Simulation summary

Rh3Ni4, (001) film, about 12 Å thick ({100} on the underlying cubic axes), with Co for the outermost Rh / HISS (remark: doubtful) / work function φ 3.6 eV
Ag$_{3}$CuIn (Pnma), (100) surface plane, slab thickness = 13.9 Å / HSE06 / work function φ 4.2 eV
Hf$_{2}$ZnC, (10-10) thin film, around 8 Å in thickness, indices relative to the ordered structure's axes, outermost Zn exchanged for Sn / PBEsol / work function φ 4.1 eV
ScPdAu$_{4}$ (C2/m), (010) surface plane, slab thickness = 17.3 Å / PBEsol / work function φ 4.9 eV
Zr$_{2}$In (C2/m), (001) surface plane, slab thickness = 13.8 Å / r2SCAN / work function φ 3.6 eV
RhPdAs (P4/nmm), (100) surface, 7.7 Å film / HSE06 / work function φ 4.7 eV
SrCa$_{2}$Zn$_{2}$Ga$_{2}$ (R-3m), (11-20) surface plane, slab thickness = 6.7 Å / HSE06 / work function φ 3.2 eV
LaFeIrSi$_{2}$ (I-4m2), (100) surface plane, slab thickness = 12.2 Å / HSE06 (remark: doubtful) / work function φ 3.8 eV
LaZn$_{5}$Ga$_{2}$ (Immm), (100) surface plane, slab thickness = 10.1 Å / HSE12s / work function φ 4.1 eV
U$_{2}$Co$_{2}$In (P4/mbm), (100) surface plane, slab thickness = 11.0 Å / LDA / work function φ 3.6 eV
TaRh$_{2}$ (I4$_{1}$/amd), (001) surface plane, slab thickness = 12.0 Å / EV93 / work function φ 4.2 eV
Ni3AuSb8 (R-3), (0001) surface, 10.9 Å film / BEEF-vdW / work function φ 4.6 eV